| formula | symmetry | case | measured | functional | result |
|---|---|---|---|---|---|
| CuAlS2 | P21 | - | - | HSE06 | ΔE_f -0.9 eV/atom |
| DyMgB4 | Cmmm | - | - | r²SCAN | volume 11 A^3/atom |
| Au3Sn2Si3P6 | I-43m | - | - | r²SCAN | volume 20 A^3/atom |
| K2Ba7(O2)8 | P-1 | - | - | HSE06 | calculated lowest direct bandgap 3.71 eV; calculated electronic band gap E_g with SOC included 3.71 eV; calculated density 4.73 g/cm^3; E_compound − E_competing phases 23 meV/atom |
| Nb2GaC MAX phase | P63/mmc | (10-10) surface | - | r²SCAN | surface formation energy 2.0 J m-2 |
| FeCoSi2 | R3 | (10-11) slab | - | r²SCAN | surface formation energy 2.4 J m-2 |
| Cs3NiO3 | P-1 | double counting: following, kelvin: 600 | - | r²SCAN+DMFT at 600 K | percentage of magnetic-ion-derived states at the poorer edge of the DMFT gap E_g, reported as 0 if E_g is zero or set by a wide band 40 % |
| MgTi2N3 | P-3m1 | - | - | r²SCAN | shear modulus 184 GPa; modulus of elasticity in tension 441 GPa |
| Ni3O4 | Cmmm | - | - | r²SCAN+U | maximum local magnetic moment 1.66 μ_B; saturation magnetization 0.00 T; energy of the lowest non-ferromagnetic order relative to the ferromagnetic state -105.4 meV per magnetic atom |
| RbNa2PO4 | Pna21 | - | - | r²SCAN | low-frequency dielectric constant 6 |
| Zn5O8H8Br6 | P-1 | - | - | HSE06 | calculated bandgap energy 2.4 eV |
| HgIn2S4 | I-4 | - | - | r²SCAN+rVV10 | shear modulus 16 GPa; modulus of elasticity in tension 42 GPa |
| Ti3Ge2O10 | Cmm2 | - | - | HSE06 | ΔE_f -2.6 eV/atom |
| stishovite (silica) | - | - | - | r²SCAN | first-step gravimetric water uptake from ice, relative to the starting solid 15.0 % |
| ZnTiN2 | Pna21 | - | - | r²SCAN+rVV10 | bulk modulus K 174 GPa |
| CaRu2H6 | Pnma | - | - | HSE06 | ΔE_f -0.4 eV/atom |
| HfTi2Mo | F-43m | (110) slab | - | PBEsol | surface formation energy 2.0 J m-2 |
| LuCuO2 | P63/mmc | (10-10) slab | - | r²SCAN | surface formation energy 0.9 J m-2 |
| NiPd2ZnAl2 | Pmc21 | - | - | r²SCAN | calculated density 8.12 g/cm^3; E_compound − E_competing phases 37 meV/atom; atomization energy per atom 4.28 eV/atom; DOS at the Fermi level 0.34 per eV per atom |
| KOsCl6 | R-3 | - | - | r²SCAN+rVV10 | bulk modulus K 18 GPa |
| Sr3Ti3O8 | Pmmm | - | - | r²SCAN | volume 13 A^3/atom |
| C4H4BBr | P21212 | - | - | HSE06 | calculated lowest direct bandgap 2.60 eV |
| SrSb2 | P21/m | - | - | vdW-DF-cx | calculated density 6.02 g/cm^3; E_compound − E_competing phases -23 meV/atom; DOS at the Fermi level 0.22 per eV per atom |
| HgSe | Pnma | - | HgSe (F-43m): band gap 0.0 eV (zero-gap material) | r²SCAN+rVV10 | calculated bandgap energy 1.1 eV |